DFT results

- orthorhombic arsenic trifluoride (Pna2_1), external pressure of 1.5 GPa: r2SCAN+D3(BJ) cell volume per atom 14 Å³ per atom
- trigonal SnWS2Te2 (P3m1): vdW-DF2 (remark: doubtful) mean density of states in a window of roughly ±0.2 eV centred on EF 0.439 states/eV per atom
- orthorhombic AgCuHfSe3 (Cmcm): PBEsol wavenumber of the lowest-lying optical phonon at the Brillouin zone centre (negative if imaginary) 36.60 cm-1
- rhombohedral CuGeSbTe (R3m): LDA cell volume per atom 26 Å³ per atom
- rhombohedral BaMgCu2 (R-3m), at the lattice parameters of BaMgAu2: PBEsol resistivity ρ at 300 K 27 μΩ-cm
- RuAu3 (Pm-3m): HISS+SOC ⟨vF⟩ 1.813 10⁵ m/s
- tetragonal Mg3RhAg2 (P4/mmm): r2SCAN cell volume per atom 17 Å³ per atom
- trigonal Ga2AlP2As (P-3m1): HSE06 mean density of states in a window of roughly ±0.2 eV centred on EF 0.279 states/eV per atom